crystal, theory, remark, "formation energy in the neutral charge state (Mo-rich, bcc V and O2 gas as the V and O reservoirs) [eV]", "formation energy in the neutral charge state (S-rich, bcc V and O2 gas as the V and O reservoirs) [eV]"
vanadium on Mo's site beside O on S's site in free-standing monolayer 2H-MoS2, rev-vdW-DF2, "a lower bound, as the guest's own compounds aren't counted; not checked against measurements", -2.59, -3.93